According to r²SCAN, Sm(OH)2F (space group P21/m) has an electron effective mass in a direction tilted 18 degrees from the perpendicular to the ab plane of 0.61 m0, a conduction-band effective mass along b of 0.62 m0 and an electron effective mass along a direction 18° from [100] of 0.76 m0.